DFT results

The reaction H2O(g) → O(surface) + H2(g) on Ge(100)-(2×1), with one Cl on each dimer atom, after adsorbing 3.1 O per nm² (1.28 nm² cell) was studied in HSE06//r2SCAN+rVV10 (remark: r2SCAN+rVV10 missed its lab check on metals; a rebuilt layer, which a real surface needn't reach), where its mean energy change of the reaction on going from zero to this coverage equals 0.41 eV.

The reaction Br(g) → Br(surface) on initially bare 4H-SiC(11-20), after adsorbing 7.5 Br per nm² (1.07 nm² cell) was studied in rev-vdW-DF2//r2SCAN+rVV10 (remark: r2SCAN+rVV10 missed its lab check on metals), where its mean energy change of the reaction on going from zero to this coverage equals -2.83 eV.

The reaction H2O(g) → O(surface) + H2(g) on initially clean Ta(110) after adsorption of 9.8 O atoms per nm² (0.92 nm² surface cell) was studied in r2SCAN+rVV10 (remark: this method missed its lab check), where its mean energy change of the reaction on going from zero to this coverage equals -2.68 eV.

The reaction F(g) → F(surface) on F-covered Si(111) at 3.9 F atoms/nm², starting from the clean (2×2) reconstruction with adatoms and rest atoms (1.53 nm² surface cell) was studied in HSE06//r2SCAN+rVV10 (remark: r2SCAN+rVV10 missed its lab check on metals), where its mean energy change of the reaction on going from zero to this coverage equals -5.59 eV.

The reaction HCl(g) → HCl(surface, split or whole) on GaN(10-10) (one OH per top Ga, one H per top N) after HCl adsorption of 2.0 nm⁻² (0.99 nm² surface cell) was studied in HSE06//r2SCAN+rVV10 (remark: not checked against measurements), where its mean energy change of the reaction on going from zero to this coverage equals -0.94 eV and its incremental reaction energy, averaged from 1.0 per nm² up to this coverage equals -0.63 eV.

The reaction HF(g) → HF(surface, split or whole) on rearranged form of fluorinated α-Al2O3(1-102), with terminal F and bridging F, after adsorbing 3.3 HF per nm² (1.22 nm² surface cell) was studied in rev-vdW-DF2//r2SCAN+rVV10 (remark: not checked against measurements; a rebuilt layer, which a real surface needn't reach), where its mean energy change of the reaction on going from zero to this coverage equals -1.45 eV and its incremental reaction energy, averaged from 1.6 per nm² up to this coverage equals -1.48 eV.

Within r2SCAN+rVV10, the reaction O(surface) + H2S(g) → S(surface) + H2O(g) on initially bare tetragonal SrTiO3(001), TiO2-ended, after replacing 14.9 O per nm² by S (1.21 nm² surface cell) (remark: not checked against measurements; a rebuilt layer, which a real surface needn't reach) is found to have a mean energy change of the reaction on going from zero to this coverage of 0.25 eV and an incremental reaction energy, averaged from 9.9 per nm² up to this coverage of 0.44 eV.